compound; symmetry; case; method; dNN(Ta–Te) at q = 0 [Å]; tantalum displacement from the lattice site in the 0 charge state [Å]; dNN(Ta–Te) at q = -1 [Å]; tantalum displacement from the lattice site in the -1 charge state [Å]
ordered Mg0.75Cd0.25Te; P-43m; Ta incorporated on the Mg sublattice, alloy with ordered site occupancies; hybrid DFT (HSE06); 2.76; 0.08; 2.76; 0.33